At the r²SCAN level, the (010) surface of CoPt2Ni3 [Cm] (7.9 Å film) shows a magnetic moment of 0.90 μB/atom. At the r²SCAN level, In₅NP₂Sb₂ [R3m, no. 160] shows a lattice constant a of 4.219 Å, a lattice constant c of 52.66 Å, a density of 5.483 g/cm³, a mean distance to the nearest neighbour of 2.516 Å and a shortest distance between two atoms of 2.152 Å.